First-principles data

r2SCAN predicts that an ordered alloy formed by replacing 1 out of every 16 C atoms with N in carbon (space group No. 227) (neutral C15N cell of symmetry R3m, in shear on (111) along [11-2], other stresses relaxed) (remark: the cell distorts with no load, and only one orientation of that was followed) has an interatomic distance of the most elongated C-N neighbor pair at 8.8% applied shear strain of 1.528 Å and an interatomic distance of the most elongated C-N neighbor pair at 9.6% applied shear strain of 1.570 Å.